{"formula": "Ca8As5S", "sg": "I-4", "xc": "r2SCAN+rVV10", "bulk modulus [GPa]": 50}
{"formula": "As5 Cu2 K1 Li1 Mn5", "sg": "#129", "xc": "DFT (r2SCAN)", "bulk modulus [GPa]": 42}
{"formula": "As1 Ge2 In1", "sg": "#122", "xc": "DFT (r2SCAN)", "bulk modulus [GPa]": 56}
{"formula": "BiMnO(BO3)", "sg": "Pnma", "xc": "r2SCAN+U", "bulk modulus [GPa]": 63}
{"formula": "C8 K3 N16 Ti4", "sg": "#164", "xc": "DFT (r2SCAN)", "bulk modulus [GPa]": 66}
{"formula": "TiMnRu2", "sg": "Fm-3m", "xc": "DFT (r2SCAN)", "bulk modulus [GPa]": 213}
{"formula": "BiNbO4", "sg": "P-1", "xc": "DFT (r2SCAN)", "bulk modulus [GPa]": 88}
{"formula": "Hf2Co3Al", "sg": "P-3m1", "xc": "DFT (r2SCAN)", "bulk modulus [GPa]": 169}
{"formula": "B1 Cu2 Ga1 S4", "sg": "#121", "xc": "r2SCAN+rVV10", "bulk modulus [GPa]": 106}
{"formula": "MgW3O8", "sg": "C2/m", "xc": "r2SCAN+U", "bulk modulus [GPa]": 214}
{"formula": "ordered Zr0.75Ti0.25B2", "sg": "#191", "xc": "DFT (r2SCAN)", "bulk modulus [GPa]": 246}
{"formula": "seifertite (silica)", "sg": "#60", "experiment": "SiO2 (phase not stated): bulk modulus 38 GPa (silica)", "xc": "DFT (r2SCAN)", "bulk modulus [GPa]": 329}